First-principles data

compound & symmetry & system & method & remark & ²⁹Si Fermi contact term [MHz] & A_dip(²⁹Si) (A∥ = A_iso + 2A_dip) [MHz] \\
\hline
4H-silicon carbide & P6_3mc, no. 186 & F at an interstitial site neighboring a vanadium-for-Si substitution, 4H polytype, charge -2, spin 1, on the hexagonal site of Si, about Cs symmetry, nucleus: Si with 4 C at 1.81 to 1.91 Å, 3.1 Å from the atom with the most spin, mean of 2 alike & PBEsol on HSE06 geometries & the isotropic part lacks core polarization & -11.7 & -0.57 \\
silicon (Si) & - & Sn–S complex (Sn_Si–S_Si), charge +1, spin 1/2, about C3v symmetry, nucleus: Si with 4 Si at 2.35 to 2.37 Å, 3.76 Å from the atom with the most spin, mean of 6 alike & PBEsol on HSE06 geometries & probably depends on the cell's size; the isotropic part lacks core polarization & -12.3 & -0.71 \\